Crystal & Symmetry & Case & Theory & Electronic density of states near the Fermi level (within about 0.4 eV) [states/eV per atom] \\
\hline
AlIn3PSb3 & R3m, #160 & antimony-site bismuth (next to 1 Al and 3 In), 16.7% Bi doping & WC & 0.062 \\